First-principles data

DFT-r2SCAN gives LuLaSe3 in Cmcm a high-frequency dielectric constant ε_∞ (r2SCAN) of 7.59.
HSE06+D3 predicts that (C4H5O2N3)(NH3) in P1 has a formation energy of -0.42 eV atom⁻¹.
r2SCAN+rVV10 predicts that InNaGeTe4 in I-4 has an E_hull (compound itself excluded from the hull) of 32 meV atom⁻¹.
DFT-r2SCAN predicts that Bi2SrS4 in R-3m has a high-frequency dielectric constant of 7.93, a wavenumber of the softest optical phonon of 27 cm⁻¹ and a highest zone-centre vibrational frequency including the LO shift of 288 cm⁻¹.